Computed values

Pt₆Si₅ in P2₁/m by DFT-r2SCAN -> γ_min for Γ-point modes with ω > 50 cm⁻¹ 1.32, Grüneisen parameter γ of the highest Γ-point mode 1.50, pressure coefficient of the highest zone-center phonon frequency 3.65 cm⁻¹ per GPa, highest zone-centre vibrational wavenumber excluding the longitudinal-optical (LO) shift 475 cm-1, pressure coefficient of the highest-frequency Raman mode 3.65 cm⁻¹ per GPa, bulk modulus under hydrostatic pressure 196 GPa
TiTa₃C₂N₂ in R-3m by DFT-PBEsol -> total magnetic moment per atom 0.00 μ_B/atom
AlRh₂O₆ in P4₂/mnm by DFT-r2SCAN -> cell volume per atom 9.9 A^3/atom
TaW₃ in Fm-3m, spin-orbit: if heavy by the Boltzmann equation for a metal (on r2SCAN's electron-phonon coupling, with PBEsol's spin-orbit correction) -> phonon contribution to the electrical resistivity at room temperature 5.05 micro-ohm cm, lowest principal value of ρe-ph at room temperature from r2SCAN with any correction for spin-orbit interaction 5.05 micro-ohm cm, ratio of worst-direction to best-direction resistivity in r2SCAN, after any SOC correction 1.00, electron λ_mfp (300 K, r2SCAN, any SOC correction applied) 23.2 nm, electron Drude lifetime τD at room temperature from r2SCAN, with spin–orbit correction if any 22.2 fs, r2SCAN square-wire resistivity ρ (w = 8 nm, T = 300 K, any SOC correction included) 21.3 micro-ohm cm
Al₂Nb₆O₁₁ in P-3m1 by DFT-HSE06 -> cell volume per atom 11.6 A^3/atom
MgZr₄N₆ in C2/m by DFT-HSE06 -> total magnetic moment per atom 0.00 μ_B/atom
Na₄SrBi₂ in I4₁/amd by HSE06+D3 -> calculated energy gap 0.84 eV
LiVRuSi in P4/nmm by DFT-r2SCAN -> heat of formation -0.28 eV atom⁻¹
Mg₄NiSb in Cmce by DFT-r2SCAN -> cell volume per atom 20.8 A^3/atom
RhIr3O8 in Cmmm, (112) surface by DFT-r2SCAN -> WF 5.42 eV
Co₂Ni₁₃ in P-1 by DFT-r2SCAN -> total magnetic moment per atom 0.87 μ_B/atom
Dy3Ga2Sn3 in P-62m, (21-30) surface by DFT-r2SCAN -> specific surface energy 1.04 J m⁻²
SrLaO2 in I41/amd by r2SCAN, for the best-conducting or the mean polarisation -> Epl of the lowest plasmon mode (best-conducting or average polarization) 2.27 eV
Ca₂Mg₃WC₄ in P-3m1 by r2SCANh -> cell volume per atom 14.8 A^3/atom
Mo₂P in P-62m by DFT-r2SCAN -> density ρ 8.68 g/cc, ΔE vs. competing phases 166 meV per atom, DOS(EF) 0.72 per eV per atom
Cs₂MgSb in R3m by DFT-r2SCAN -> cell volume per atom 56.9 A^3/atom
ZrTl₃ in I4/mmm by r2SCAN+rVV10 -> bulk modulus K 71 GPa
Ba5Zr2Ti2NbN10 in P4 by r2SCAN+rVV10 -> bulk modulus K 115 GPa
Ni2V8O15 in C2/c, (10-2) surface by DFT-r2SCAN -> specific surface energy 1.34 J m⁻²
CaZn₂Al₂Ge₂ in P-3m1 by DFT-r2SCAN -> calculated energy gap 0.00 eV
CaGa₂N₂ in R-3m by r2SCAN, Reuss's bound at 300 K -> BR (300 K, r2SCAN) 129.3 GPa
Ti₂Ni₂In in P4/mbm by DFT-r2SCAN -> density ρ 7.39 g/cc, ΔE vs. competing phases 5 meV per atom, cohesive energy per atom 4.65 eV atom⁻¹, DOS(EF) 0.53 per eV per atom
Ba₂InNbO₆ in P4mm by DFT-HSE06 -> calculated energy gap 4.42 eV
PbSnSe₂ in P2₁/c by r2SCAN+rVV10 -> total magnetic moment per atom 0.00 μ_B/atom